| Compound | Case | Theory | Remark | Arrhenius activation energy E_a with the adsorbed state as initial state, T = 250 °C [eV] | log10 of the surface reaction rate constant relative to the adsorbed state, k in s⁻¹, T = 250 °C | Decadic logarithm of the reverse reaction rate constant, k in s⁻¹, at 250 °C | k_B T² d ln k_des/dT for the gaseous product at 250 °C [eV] | Base-10 logarithm of the product desorption rate constant in s⁻¹ at 250 °C | log10 of the reactive sticking coefficient at 250 °C |
|---|---|---|---|---|---|---|---|---|---|
| amorphous SiO2 with 4.1 OH per nm² | reaction O-H* + HfI4 → O-HfI3* + HI at a full inhibitor layer of (dimethylamino)trimethylsilane (bound by SiMe3(NMe2) + H* → SiC3H9* + C2H7N; 2.8 per nm²), less one molecule per cell,, 1.45 nm² cell, gas at 10 Pa | transition-state theory on HSE06-D3(BJ)//r2SCAN+rVV10 | not checked against measurements; one patch of a glass that a learned potential made; the slab has a lower form; with estimated vibrations | 0.74 | 6.0 | 8.5 | 0.37 | 11.5 | -1.9 |